Calculated properties

* wurtzite AlN [P63mc], Fe on Al's site, charge -1, spin 2, about Cs symmetry, nucleus: Al with 4 N at 1.84 to 1.91 Å, 3.09 Å from the atom with the most spin: HSE06 (remark: the isotropic part lacks core polarization) isotropic ²⁷Al hyperfine coupling a 2.03 MHz, axial ²⁷Al hyperfine coupling b (A∥ = a + 2b) 0.63 MHz
* α-Al2O3 [R-3c], C on O's site next to Ga on Al's site, charge -1, spin 1/2, about C1 symmetry, nucleus: Al with 5 O at 1.88 to 2.05 Å and 1 C at 1.89 Å, 1.89 Å from the atom with the most spin: r2SCAN on HSE06 geometries (remark: the isotropic part lacks core polarization) isotropic ²⁷Al hyperfine coupling a -25.2 MHz, axial ²⁷Al hyperfine coupling b (A∥ = a + 2b) 2.78 MHz